Calculated properties

[r2SCAN ΔSCF on r2SCAN+rVV10 geometries] amorphous InGaZnO4 with 6.9 OH groups/nm², surface O atom (bonded to Ga, Zn and In, and to Zn of the adsorbate; 2.1 Å below the adsorbate-free surface's top heavy atom) beside the adsorbed product of the step O-ZnEt* + H2O → O-Zn(OH)* + C2H6 (earlier: ZnEt2 binds at O-H and loses Et as C2H6), areal coverage of 0.86 per square nanometer (remark: its lab check passed, but had no case like this; one small patch, and a learned potential made the glass; the surface is metastable, as it has a lower form; the product may have lower forms): O 1s core ionization energy (relative to the vacuum level of the surface with no adsorbate, calibrated using one experimental peak) = 535.03 eV, O 1s binding energy shift relative to the substrate peak = 0.48 eV, initial-state contribution to the O 1s core-level shift relative to the substrate peak = 0.29 eV, final-state (screening) contribution to the O 1s binding energy shift from the substrate line = 0.19 eV